First-principles data

Calculations on rhombohedral RbLaO2(10-14) deposited on cubic Si(110), coincidence cell 4 with r²SCAN+rVV10 yield a work of separation of 1.20 J/m², a closest atomic contact across the interface of 1.70 Å and an interface dipole potential of -3.76 eV. With r²SCAN+rVV10, we obtain for cubic RbCl(100) deposited on orthorhombic SrH2(001), coincidence cell 2 a work of separation of 0.394 J/m², a closest atomic contact across the interface of 2.72 Å and an interface dipole potential of -0.588 eV.